- monoclinic BiGa$_{2}$Mg$_{4}$SbN$_{8}$ (Pm, No. 6): hybrid DFT (HSE06) (remark: doubtful: it includes the strain energy of another functional's geometry) energy of mixing from Mg2GaSbN4 and Mg2GaBiN4 in the Pmc21 structure 1.589 meV/atom